Computed values

Within r²SCAN, the (100) surface plane of BiO4Ta (Pnc2) (terminated by half a layer of Bi over O, from the bulk band edges) is found to have an ionization energy of 5.21 eV.
The (100) surface plane of AlBLi2O4 (P21/c) (terminated by O over Li, from the bulk band edges) was studied in r²SCAN, where its ionization energy equals 7.25 eV.
Within r2SCAN+rVV10, the (10-12) surface plane of SeSr3Te2 (P-3m1) (terminated by SeSr3Te2 over SeSr3Te2, from the bulk band edges) is found to have an ionization energy of 4.61 eV.
The (111) surface plane of BaCr2La2O9Ti (Cmmm) (terminated by O (out of LaCrO) over half a layer of O, BaTi (out of BaTiO) and 2 O, from the bulk band edges) was studied in HSE, where its ionization energy equals 5.39 eV.